orthorhombic LiSr2AgP2 (space group Amm2, no. 38) was studied in GW (G₀W₀@r²SCAN), where its theoretical band gap equals 1.30 eV.
tetragonal WNi2 (space group I4/mmm, no. 139) (in the NbNi2 lattice) was studied in DFT-PBEsol, where its theoretical band gap equals 0.00 eV.
orthorhombic Ga6AlAsSb6 (space group Imm2, no. 44) was studied in HISS, where its theoretical band gap equals 1.33 eV.
tetragonal La2Ni4P3 (space group I-4m2, no. 119) was studied in DFT-r2SCAN, where its theoretical band gap equals 0.00 eV.